DFT results

compound  functional  area-specific resistance [fΩ m²]
Cu Σ5(310) GB (form II)  LDA (SIESTA, on a learned potential's structure, basis: double-ζ polarised, mesh ang: 28, reach ang: 10, transmission mesh ang: 130)  0.203
Σ17(410) GB in W with B occupying interstitial position 1  r²SCAN (CP2K, on a learned potential's structure, mesh ang: 28, transmission mesh ang: 130)  0.968
Ir Σ3(111) grain boundary with Si substituted at the loose site (2× supercell)  r²SCAN (our DFT code, on a learned potential's structure)  0.812
a (11-23) grain boundary in Ru with S in hole 2 and S for its tight atom  r²SCAN (CP2K, on a learned potential's structure, mesh ang: 40, transmission mesh ang: 200)  0.965
Ru (11-22) GB + O interstitial (site #1)  LDA (CP2K, on a learned potential's structure)  0.519
(10-11) grain boundary in Ru with C at interstitial site 1, in a 2-fold supercell  r²SCAN (our DFT code, on a learned potential's structure, mesh ang: 28, transmission mesh ang: 130)  0.534
Ru (10-14) GB containing a vacancy at its loose site  LDA (CP2K, on a learned potential's structure, grid ry: 600, mesh ang: 28, transmission mesh ang: 130)  0.656
vacancy-containing Σ3(112) Mo grain boundary (large-volume atomic site vacant, 2-fold supercell)  r²SCAN (our DFT code, on a learned potential's structure)  0.899
O-doped Cu Σ13(510) GB (interstitial site 1)  r²SCAN (CP2K, on a learned potential's structure, mesh ang: 28, transmission mesh ang: 130)  0.508
Mo Σ5(310) GB with two O interstitials (sites 1 and 3) and substitutional C (compressed site)  r²SCAN (our DFT code, on a learned potential's structure)  2.274
copper Σ5(100) twist boundary with interstitial carbon at site 2  r²SCAN (CP2K, on a learned potential's structure, mesh ang: 28, transmission mesh ang: 130)  0.564
Σ17(530) GB in Mo with O occupying interstitial position 1  LDA (SIESTA, on a learned potential's structure, basis: double-ζ polarised, mesh ang: 28, transmission mesh ang: 130)  0.872
Σ3 (110) twist boundary in tungsten with nitrogen replacing the host atom at the compressed site  r²SCAN (our DFT code, on a learned potential's structure)  1.721
a Σ9(221) grain boundary in Rh with B in hole 1 and C in hole 2 and S in hole 3  r²SCAN (CP2K, on a learned potential's structure, mesh ang: 28, transmission mesh ang: 130)  0.818
Σ17(410) grain boundary in Cu with substitutional S at the loose site  LDA (CP2K, on a learned potential's structure, mesh ang: 28, transmission mesh ang: 130)  0.718
Σ11(113) grain boundary in Ir with Si in hole 1 and C in hole 2 and B in hole 3, in a 2-fold cell  r²SCAN (CP2K, on a learned potential's structure, mesh ang: 28, transmission mesh ang: 130)  1.003